First-principles data

When the band of the antisymmetric deformation of CH3 bonded to C (2 modes per cell) at the reacting site after the step O-H* + Hf(MeCp)2Me(OMe) → O-Hf(MeCp)Me(OMe)* + MeCpH on Q³ α-cristobalite SiO$_{2}$(101) surface (4.9 SiOH nm⁻²) (1.6 nm² supercell) is calculated with PBEsol (remark: such values missed their lab check in r2SCAN+rVV10; the product may have lower forms), the intensity-weighted centroid of the harmonic frequencies is 1424 cm⁻¹. We ran rev-vdW-DF2 on the band of the umbrella of CH3 bonded to C (6 modes per cell) at the reacting site after the step N-H* + Mo(NtBu)2(NMe2)2 → N-Mo(NtBu)2(NMe2)* + HNMe2 on β-Si$_{3}$N$_{4}$(0001) with 6.0 NH$_{2}$/nm² and 6.0 NH/nm² (1.5 nm² supercell) (remark: such values missed their lab check in r2SCAN+rVV10; the product may have lower forms) and found that its intensity-weighted centroid of the harmonic frequencies is 1335 cm⁻¹.